HfO2 (space group Pca21), interstitial Au by DFT-r2SCAN (remark: the guest may have taken a host atom's site; this charge state isn't settled) => d$_{min}$(Au–O), q = -3 2.48 angstrom